First-principles data

gas-phase reaction MoO2(NH2)Br + NH3 → MoO2(NH2)2 + HBr / transition-state theory with Eckart tunneling on ωB97M-V//ωB97X-D3(BJ) (remark: this method missed its lab check on rates) / common logarithm of the limiting high-pressure reaction probability per collision at 100 °C: -12.3 / common logarithm of the limiting high-pressure reaction probability per collision at 200 °C: -10.6 / common logarithm of the limiting high-pressure reaction probability per collision at 300 °C: -9.5 / common logarithm of the limiting high-pressure reaction probability per collision at 400 °C: -8.7
the gas-phase abstraction Sc(N(CH3)2)3 + OH → Sc(CH3NCH2)(N(CH3)2)2 + H2O / transition-state theory with Eckart tunneling on ωB97M-V//ωB97X-D3(BJ) (remark: not checked against measurements; in ωB97M-V at 300 °C it's limited by collisions, so only an upper bound; overstated, as the saddle lies below the reactants; the pair may be trapped as a complex) / common logarithm of the limiting high-pressure reaction probability per collision at 100 °C: 0.0 / common logarithm of the limiting high-pressure reaction probability per collision at 200 °C: 0.0 / common logarithm of the limiting high-pressure reaction probability per collision at 300 °C: 0.0 / common logarithm of the limiting high-pressure reaction probability per collision at 400 °C: 0.0